Calculated properties

According to transition-state theory on r2SCAN+rVV10, the reaction O-H* + MoO2Cl2 → O-MoO2Cl* + HCl at a full inhibitor layer of acetylacetone (enol) (bound by Hacac + OH* → C5H7O2* + H2O; 3.6 per nm²) on a-Al2O3 with a surface OH coverage of 7.2 per nm² (1.11 nm² supercell, gas pressure 10 Pa) (remark: not checked against measurements; one patch of a glass that a learned potential made; the slab has a lower form; with estimated vibrations) has a log10[k_des(product) (s⁻¹)] at 400 °C of 12.5 and a log10 of the probability of reaction per gas-surface collision at 400 °C of -10.2.

According to transition-state theory on HSE06-D3(BJ)//r2SCAN+rVV10, the reaction O-H* + SiH3(NSi2H6) → O-SiH3* + disilazane on a-SiO2 with a surface OH coverage of 4.1 per nm² (1.45 nm² supercell, gas pressure 10 Pa) (remark: not checked against measurements; one patch of a glass that a learned potential made; the slab has a lower form) has a log10[k_des(product) (s⁻¹)] at 250 °C of 12.6.